Computed values

Bi2CaSr3 (space group No. 72) by r2SCAN+rVV10 => magnitude of m_s(Ca) with SOC 0.24 μB
UMnCl6 (space group No. 163) by r2SCAN+U+rVV10 => magnitude of m_s(Mn) with SOC 4.48 μB, magnitude of m_s(U) with SOC 1.76 μB, net spin moment with SOC 6.87 μB per formula unit
PuCdF6 (space group No. 225) by r2SCAN => magnitude of m_s(Pu) with SOC 3.40 μB
NpNiRa2O6 (space group No. 225) by r2SCAN+U => magnitude of m_s(Ni) with SOC 1.68 μB, magnitude of m_s(Np) with SOC 1.07 μB, net spin moment with SOC 2.94 μB per formula unit
WScRa2O6 (space group No. 166) by r2SCAN+U => magnitude of m_s(W) with SOC 0.41 μB
Li3Mn2NpS6 (space group C2/m) by r2SCAN => magnitude of m_s(Mn) with SOC 4.11 μB, magnitude of m_s(Np) with SOC 2.79 μB, net spin moment with SOC 11.87 μB per formula unit
NpBaNaCl6 (space group No. 163) by r2SCAN+U => magnitude of m_s(Np) with SOC 3.58 μB, net spin moment with SOC 3.88 μB per formula unit
PuCl4 (space group P2/c) by r2SCAN+rVV10 => magnitude of m_s(Pu) with SOC 3.61 μB, net spin moment with SOC 3.84 μB per formula unit
Ba2InReO6 (space group Fm-3m) by r2SCAN => magnitude of m_s(Re) with SOC 0.91 μB, net spin moment with SOC 1.94 μB per formula unit
RbAgMnTe2 (space group Cmme) by r2SCAN+rVV10 => magnitude of m_s(Mn) with SOC 4.26 μB
rhombohedral UGd6O12 by r2SCAN => magnitude of m_s(Gd) with SOC 6.81 μB
PdTl2F4 (space group No. 139) by r2SCAN => magnitude of m_s(Pd) with SOC 1.25 μB
Ir2MgK3O9 (space group No. 194) by r2SCAN => magnitude of m_s(Ir) with SOC 0.65 μB
Au5Pd6Cr (space group No. 10) by r2SCAN => magnitude of m_s(Cr) with SOC 3.49 μB
Ti3V2SbP6O24 (space group No. 146) by r2SCAN+U => magnitude of m_s(V) with SOC 2.31 μB, net spin moment with SOC 5.00 μB per formula unit
Np2CaK3O9 (space group No. 164) by r2SCAN => magnitude of m_s(Np) with SOC 0.46 μB